Simulation summary

PbBiO₂F (P2₁/m), neutral vacancy on the O sublattice (next to 1 Bi and 3 Pb), 30-atom cell, from the pure elements / r2SCAN+rVV10 / E_form: 3.95 eV
Ag₃ZnIn₃ (P6₃/mmc), Ga dopant on a Zn site, 1 in 4 / PBEsol / mean density of states in a window of roughly ±0.4 eV centred on EF: 0.332 states/eV per atom
In₂Ga₄Te₅Se, As dopant on a Te site (site 3 of 5) in a sheet, 1 in 15 / HSE12 (remark: doubtful) / electron affinity χ: 5.39 eV
Mg₃MnO₄ (Cmmm), Al dopant on a Mn site, 1 in 8 / r²SCAN (remark: doubtful: the moment doesn't fit the electron count, so bands are partly filled on this k-mesh) / total spin moment ms of the cell: 5.192 μ_B / largest on-site spin moment: 4.337 μ_B
CaMg₈Cu₄ (C2/m), neutral vacancy on the Cu sublattice, 26-atom cell / r²SCAN / mean density of states in a window of roughly ±0.4 eV centred on EF: 0.426 states/eV per atom
Ta₃W₂ (I4/mmm) / rev-vdW-DF2 / mean density of states in a window of roughly ±0.4 eV centred on EF: 0.916 states/eV per atom
Rh4Cu (R-3m) / PBEsol / mean atomic volume: 13.2 Å³/atom
La4AgIn (P4/mmm) / r2SCAN+D3(BJ)-ATM / mean atomic volume: 30.6 Å³/atom
BaAgSn (P4/nmm) / TM / mean density of states in a window of roughly ±0.4 eV centred on EF: 0.658 states/eV per atom
Cd₅ZnS₃Te₃ (Cm), neutral Te-on-Cd antisite defect (site 4 of 5), 36-atom cell, from the pure elements / r²SCAN / E_form: 2.61 eV
Zr₄CuC₂N (R3̄m), neutral vacancy on the Zr sublattice (3-fold site), 32-atom cell / r²SCAN / mean density of states in a window of roughly ±0.4 eV centred on EF: 0.455 states/eV per atom
RuIrNi₂Al₄ (R3̄m), Cu dopant on an Ir site, 1 in 4 / PET-MAD-S 1.6 (machine-learned potential) / energy of substitution: 1.42 eV
WNi₃ (I4/mmm) / PBEsol / mean atomic volume: 11.5 Å³/atom
AgCuCdSnSe₄ (I4̄), Cl dopant on a Se site, 1 in 20 / HSE06 (remark: doubtful: it includes the strain energy of another functional's geometry) / energy of substitution: 0.46 eV
MgNi₂O₄ (Cmcm) / PBEsol / mean density of states in a window of roughly ±0.4 eV centred on EF: 0.461 states/eV per atom / spin polarisation of the electronic states near the Fermi level: -2.99 % / largest on-site spin moment: 0.675 μ_B
Hf₂Ni₄ZnIn (P3̄m1) / r²SCAN / formation energy: -0.40 eV atom⁻¹
BaSrHfZrO₆ (P2₁), Rb dopant on a Ba site, 1 in 4 / HSE06 / calculated largest gap near EF: 5.244 eV / calculated occupied-unoccupied gap: 0.000 eV
Ca6FeN5 (P63/mcm), neutral F interstitial, 24-atom cell, from the pure elements / MS0 (remark: doubtful: it includes the strain energy of another functional's geometry) / E_form: -4.28 eV
BaPdGe (P213), (001) surface, 13.5 Å film / HISS / mean density of states in a window of roughly ±0.2 eV centred on EF: 0.392 states/eV per atom
SrPtAuAl₅(100) (Imm2), 8.2 Å film / HSE06 / electron work function: 4.12 eV
Co₅NiSe₈ (I4̄m2), neutral vacancy on the Co sublattice (4-fold site), 28-atom cell, from the pure elements / PBEsol / E_form: 0.50 eV
CaPd2GeSi (I4mm), (100) surface, 8.4 Å film / r2SCAN+SOC / electron work function: 4.09 eV
Mg₃ZnIn₂(110) (P4/mmm), 8.9 Å film / PBEsol / electron work function: 3.93 eV
NpOI (P4/nmm) / TM (remark: doubtful) / mean density of states in a window of roughly ±0.4 eV centred on EF: 1.199 states/eV per atom / spin polarisation of the electronic states near the Fermi level: 99.99 %
Nb₅Ru (P4/mmm), neutral vacancy on the Nb sublattice (site 3 of 3), 24-atom cell / r²SCAN / mean density of states in a window of roughly ±0.4 eV centred on EF: 0.851 states/eV per atom
LiNi₂Si(110) (Fm3̄m), 5.8 Å film / HSE06 / electron work function: 3.84 eV
calcium zinc oxysulfide (CaZnOS) (P6₃mc), (112̄0) surface plane, 9.3 Å film / LDA / valence band maximum below the vacuum level: 5.34 eV
AgOF (C2/m) / r²SCAN / mean atomic volume: 14.3 Å³/atom
Ta5Ru (Cmmm) / WC / mean density of states in a window of roughly ±0.2 eV centred on EF: 0.802 states/eV per atom
FeNi₃B₂ (Fmm2) / PBEsol / average nearest-neighbor distance around Ni (CN = 15): 2.451 Å
Ba3CaRu2O9 (P-3m1), Cu substituting for Ru, 25% Cu / HSE06 (remark: doubtful: the cells may be in different spin or electronic states, so their differences needn't come from the stated change) / mean density of states in a window of roughly ±0.4 eV centred on EF: 0.040 states/eV per atom
Zr₂WVC₄, thin (112̄0)-oriented layer, about 8 Å thick, with Ta for the outermost Zr / PBEsol (remark: doubtful: the cells may differ in a second way, such as a distortion that only some of them made, so their differences needn't come from the stated change) / mean density of states in a window of roughly ±0.2 eV centred on EF: 0.397 states/eV per atom